Within GGA-PBEsol, Rb2PdF6 in Fm-3m is found to have a cell length a of 8.559 Å, a D_calc of 4.146 g/cm^3, an average distance from each atom to its closest neighbor of 2.172 Å, a min. Rb–1NN distance of 3.034 Å and a longest Rb bond length in the first coordination shell of 3.034 Å. Experiment gives it a = 8.57 Å (cubic, X-ray powder diffraction).
Within HSE06@PBE, beta-Si3N4 in P63/m (+4.5% shear strain between [1-100] and [11-20]) is found to have a computed direct gap Eg,dir of 5.949 eV. Measurements on unstrained Si3N4 (c (cubic), Fd-3m) find a band gap of 4.8 eV.
rhombohedral In5As3Sb2 in R3m was studied in GGA-PBE, where its D_calc equals 5.351 g/cm^3, its average distance from each atom to its closest neighbor equals 2.716 Å, its cell length a equals 4.505 Å, its unit cell dimension c equals 55.21 Å and its average In-site bond length (4 nearest neighbors) equals 2.761 Å.
Within LDA, CoRuAl in F-43m (on the lattice of CoCuAl) is found to have an electronic density of states near the Fermi level (within about 0.2 eV) of 1.012 states/eV per atom, an average band velocity magnitude at EF of 1.987 10⁵ m/s, a spin polarization P close to the Fermi level of 28.01 % and a largest on-site spin moment of 1.257 Bohr magnetons.
Within PBE0@PBE, Mg3Zn3S4Se2 in Cm is found to have a computed Eg of 3.18 eV.
tetragonal MgTi11Si8 in P4/m (biaxially strained by +1.6% in the (001) plane, cell otherwise fixed) was studied in GGA-PBEsol, where its computed Eg equals 0.00 eV.
rhombohedral SiGe in R-3m was studied in GGA-PBE, where its D_calc equals 3.785 g/cm^3, its average distance from each atom to its closest neighbor equals 2.420 Å, its cell length a equals 3.966 Å, its unit cell dimension c equals 19.46 Å and its average Ge-site bond length (4 nearest neighbors) equals 2.447 Å.
Within PBE+U, orthorhombic KNaVF5 in Cmcm is found to have a V/N of 15.8 Å³/atom.
Within LDA, rhombohedral Sm2YCdZn4 in R-3m (ε = -3% along [0001], all other strain components zero) is found to have a magnetization M of 1.49 μB per atom.
tetragonal BaAu3Ga4 in P4/mmm was studied in PET-OMat-S (machine-learned potential) (remark: without LO-TO splitting), where its highest optical phonon frequency at Γ equals 160 cm-1.
Within PBE+U, trigonal K2Mn2Sb2O7 in P-3m1 is found to have a largest on-site spin moment of 4.000 Bohr magnetons.
Within PET-OMAD-S (machine-learned potential), tetragonal LaAgPbSb in P4/nmm ((110) plane strained biaxially by +3%) is found to have an energy difference ΔE with respect to the unstrained lattice of 13.58 meV/atom and a mean biaxial stress (tension positive) of 2.675 GPa.
orthorhombic TaW in Cmmm (uniaxial strain ε = +3% along [100]) was studied in GGA-PBEsol (remark: without LO-TO splitting), where its highest optical phonon frequency at Γ equals 194 cm-1.
tetragonal Na2Zn2CSe in P4mm (uniaxial strain ε = -1.2% along [001]) was studied in RPBE+D3, where its hole effective mass mh* harmonically averaged over directions equals 0.807 m0.
orthorhombic Al3PAs2 in Imm2 was studied in revPBE (remark: doubtful), where its electron effective mass m* equals 0.33 m0.
Within GGA-PBEsol, rhombohedral InScZnO4 in R3m (uniaxial strain ε = -1.5% along [1-100]) is found to have a cell length a of 3.369 Å, a unit cell dimension c of 26.50 Å, a D_calc of 5.465 g/cm^3, an average distance from each atom to its closest neighbor of 2.023 Å, a min. Zn–1NN distance of 1.970 Å and a longest Zn bond length in the first coordination shell of 2.034 Å.